zincblende AsGa, interstitial Ta, charge +2, spin 3/2, about Td symmetry, nucleus: Ga with 4 As at 2.37 to 2.54 Å and 1 Ta at 2.68 Å, 2.68 Å from the atom with the most spin, mean of 4 alike
functional: r2SCAN on HSE06 geometries
net spin on the atom (in its Voronoi cell): 0.053 electrons

B1 MgO, Hf incorporated on the Mg sublattice, charge 0, spin 1, about C2h symmetry, nucleus: O with 6 Mg at 2.10 to 2.11 Å, 3.64 Å from the atom with the most spin, mean of 4 alike
functional: HSE06 hybrid DFT
principal ¹⁷O hyperfine value (smallest in size): -6.64 MHz
principal ¹⁷O hyperfine value (middle in size): -6.66 MHz
principal ¹⁷O hyperfine value (largest in size): -7.84 MHz
core-polarization part of the isotropic ¹⁷O hyperfine coupling: 0.02 MHz

anatase TiO2 in I41/amd, vacancy of Ti, net spin 1 μB at charge -1 and 0 μB at charge -2, in a metastable form at charge -1
functional: HISS
remark: one charge is never the lowest (negative U); the host also self-traps holes; from an extrapolated curve; such barriers missed their lab check, and real ones can be far lower
classical capture barrier from the configuration-coordinate curves (hole capture at charge -2): 0.08 eV

reaction [Ni(C2H8N2)2(H2O)2]²⁺ + C2H8N2 ⇌ [Ni(C2H8N2)3]²⁺ + 2 H2O in aqueous solution, ligand, in any protonation state: ethylenediamine
functional: r2SCAN-D4/SMD//B3LYP-D4 with no outer waters
remark: the same calculation in ωB97M-V/SMD missed its lab check; the method's mean absolute error on like measurements is 10.1 log units
log10 of the binding constant at 25 °C: 9.3